First-principles data

compound, space group, case, functional, remark, result
Al4Fe4Ga4Sc, #139, "point defect Fe_Ga^{×}, 26-site supercell", PBEsol, -, density of states N(E) averaged over approximately EF ± 0.4 eV 0.640 states/eV per atom; spin polarization P close to the Fermi level -24.30 %; cell spin magnetic moment 12.81 μ_B; maximum spin magnetic moment on a single atom 2.467 μ_B
ordered Hf0.2Ti0.8C, #87, "point defect Sc_Ti, substitution level 1/12", LDA, -, density of states N(E) averaged over approximately EF ± 0.4 eV 0.179 states/eV per atom
Al4CoMn3, #123, "point defect Ge_Al (12-fold site), substitution level 1/16", PBEsol, -, density of states N(E) averaged over approximately EF ± 0.4 eV 0.543 states/eV per atom; spin polarization P close to the Fermi level -31.47 %; cell spin magnetic moment 26.35 μ_B; maximum spin magnetic moment on a single atom 2.262 μ_B
CuNi5Te8, I-4m2, "Zn substituting for Ni (4-fold site), 1 in 10", PBEsol, -, density of states N(E) averaged over approximately EF ± 0.4 eV 0.616 states/eV per atom
ClCu6InO8, #225, "point defect H_i^{×}, 32-site supercell", HSE06, -, density of states N(E) averaged over approximately EF ± 0.4 eV 0.337 states/eV per atom
Y2CoZn, P4/mmm, -, SOGGA, -, density of states N(E) averaged over approximately EF ± 0.4 eV 0.791 states/eV per atom; spin polarization P close to the Fermi level -9.93 %; maximum spin magnetic moment on a single atom 0.887 μ_B
GaNb3Ru4, #166, "point defect Pd_Ru (next to 3 Ga, 5 Nb and 6 Ru), 6.25% Pd substitution", PBEsol, -, density of states N(E) averaged over approximately EF ± 0.4 eV 0.699 states/eV per atom
rock-salt yttrium monosulfide, -, -, LDA, -, density of states N(E) averaged over approximately EF ± 0.4 eV 0.469 states/eV per atom
Ag3Ni3Sn2, #25, -, HISS, -, density of states N(E) averaged over approximately EF ± 0.4 eV 0.354 states/eV per atom
Ge2Pd3Pt, #15, "point defect Sb_Ge, substitution level 1/8", HSE06, -, density of states N(E) averaged over approximately EF ± 0.4 eV 0.218 states/eV per atom
BaIrO6Rh, #149, "point defect O_i^{×}, 27-site supercell", PBEsol, -, density of states N(E) averaged over approximately EF ± 0.4 eV 0.647 states/eV per atom
Zr2Cu2P3, P-1, -, PBEsol, -, density of states N(E) averaged over approximately EF ± 0.4 eV 0.367 states/eV per atom
Co2PtV, #166, "point defect Vac_Pt^{×}, 36-site supercell", r2SCAN, doubtful, density of states N(E) averaged over approximately EF ± 0.4 eV 0.688 states/eV per atom; spin polarization P close to the Fermi level -52.91 %; cell spin magnetic moment 9.846 μ_B; maximum spin magnetic moment on a single atom 1.931 μ_B
Al2Cu4Nb3Rh4Ti3, #42, -, LDA, -, density of states N(E) averaged over approximately EF ± 0.4 eV 0.776 states/eV per atom
In3Se2, #43, -, rev-vdW-DF2, -, density of states N(E) averaged over approximately EF ± 0.4 eV 0.249 states/eV per atom
ordered ZrS1.25Se0.25Te0.5, #6, -, optB88-vdW, -, density of states N(E) averaged over approximately EF ± 0.4 eV 0.179 states/eV per atom